Computed values

[MACE-MPA-0 (machine-learned potential)] Sc2Ge2O7 (space group C2/c): formation energy = -2.71 eV per atom
[r²SCAN+D4] C₄H₁₁NO₂ (space group P2₁/c, monoclinic), at a pressure of 1.5 GPa: hole mass (harmonic mean over directions) = 1.399 m_e
[PBE0] Pb₃MgS₄ (space group Cmmm, orthorhombic): calculated band gap = 1.38 eV
[DFT-PBEsol] SrLi₂SiTe₄ (space group I222, orthorhombic): formation energy = -0.84 eV per atom
[DFT-PBEsol] Cs₂CrF₄ (space group I4/mmm, tetragonal) (remark: not the ground state; doubtful): mean electron effective mass = 2.50 electron masses
[DFT (r2SCAN)] Pt4Co4Ga (space group I4/mmm): density of states within about 0.2 eV of the Fermi level = 0.605 states/eV per atom, spin polarisation near the Fermi level = -55.12 %, largest spin moment on one atom = 2.068 μB, orbital moment of the most magnetic element = 0.079 μB
[DFT (LDA)] C₅H₁₀N₂Te₂ (space group C2/c, monoclinic): hole mass (harmonic mean over directions) = 1.026 m_e
[SevenNet-0 (machine-learned potential)] Cs₂Sc₂As₂O (space group I4/mmm, tetragonal) (remark: doubtful: it includes the strain energy of another functional's geometry): formation energy = -1.50 eV per atom